Al<sub>3</sub>La<sub>4</sub>O<sub>10</sub> in No. 139; LDA (remark: doubtful: it includes the strain energy of another functional's geometry); formation energy -3.7 eV atom⁻¹
wolframite InO<sub>4</sub>Ta(0 0 1) surface in No. 13, 7.8 Å film; GGA-PBEsol; mean nearest-neighbour (NN) spacing 1.934 Å; film thickness t from the outermost nuclear positions 6.858 Å; minimum atomic pair distance r<sub>min</sub> 1.829 Å
YTi2S4I in P4/mmm, (101) surface, 4.1 Å film; LDA (remark: doubtful: it includes the strain energy of another functional's geometry); γ<sub>surf</sub> 0.5 J m⁻²
OSeU in No. 129; PBEsol+U; magnetization M 0.7 μB/atom
Mo<sub>3</sub>S<sub>6</sub>Te<sub>2</sub>W in No. 187, neutral missing molybdenum atom (next to 6 S), 36-atom cell, from the pure elements; rVV10; energy of formation 5.2 eV
Co<sub>5</sub>Fe<sub>2</sub>Ni<sub>2</sub>Pd<sub>3</sub> in No. 12; r²SCAN; computed band gap 0.0 eV
BrK<sub>3</sub>O in No. 127, neutral missing potassium atom (10-fold site), 30-atom cell, from the pure elements; optPBE-vdW (remark: doubtful: it includes the strain energy of another functional's geometry); energy of formation 1.8 eV
I<sub>6</sub>Na<sub>2</sub>Tc in No. 148, substitutional bromine on the iodine site, 1 in 24; r2SCAN+rVV10; substitution energy E<sub>sub</sub> -0.4 eV
F<sub>3</sub>KLi<sub>2</sub>(1 0 0) surface in No. 139, 5.6 Å film; r2SCAN+D3(BJ); ionisation energy 7.4 eV
Pd2AuSn in P4/mmm, neutral O interstitial, 32-atom cell; AM05; density of electronic states g(E) within roughly 0.4 eV on either side of the Fermi level 0.410 states/eV per atom
PbRuTeO6 in P312, (11-20) surface, 10.5 Å film; GGA-PBEsol; workfunction 5.3 eV
Ag<sub>5</sub>Mg<sub>5</sub>Zn<sub>2</sub> in No. 12, neutral missing silver atom (13-fold site), 36-atom cell, from the pure elements; GGA-PBEsol; energy of formation 1.0 eV
Ag<sub>2</sub>BiKNa<sub>3</sub>Sb in No. 6; SevenNet-l3i5 (machine-learned potential); formation energy -0.3 eV atom⁻¹
LaSi<sub>2</sub>SrZn<sub>2</sub>, slab cut parallel to the (11-20) plane, about 8 Å thick (on the ordered crystal's own axes), with Ce for the outermost La; r²SCAN; magnetization M 0.2 μB/atom
Zr3FeN in Cmcm, (110) surface, 12.5 Å film; LDA; workfunction 3.3 eV
Au3Sb2 in P21/c, neutral Sb vacancy, 30-atom cell; HSE06; density of electronic states g(E) within roughly 0.4 eV on either side of the Fermi level 0.322 states/eV per atom